Calculated properties

* MnTi2Se6 (C2/m, No. 12): r²SCAN+rVV10 shear modulus 20.8 GPa, Young's modulus 51.9 GPa, Poisson ratio 0.25, density 5.27 g/cm³, hydrostatic bulk modulus 28.1 GPa, universal anisotropy index 3.1
* SrCaRh2N2 (P-4m2, No. 115): r2SCAN meta-GGA shear modulus 51.7 GPa, Young's modulus 134 GPa, Poisson ratio 0.30, density 5.80 g/cm³, hydrostatic bulk modulus 92.4 GPa, universal anisotropy index 2.6